Computed values

hexagonal antiperovskite Ba₃SbN by r2SCAN+rVV10 -> mean electron mass 0.41 electron masses
AgFeSe2 (P-4m2) by r2SCAN+rVV10 -> mean electron mass 2.29 electron masses
zinc tin phosphide ZnSnP₂ (Pmc2₁, no. 26) by r²SCAN -> mean electron mass 0.19 electron masses
CuHS (P-3m1) by r2SCAN+D4 -> mean electron mass 0.26 electron masses